Computed values

| Crystal | Space group | Functional | Volume [Å³/atom] |
|---|---|---|---|
| MnRh<sub>2</sub>In<sub>5</sub> | P-1, no. 2 | DFT (PBE) | 19.7 |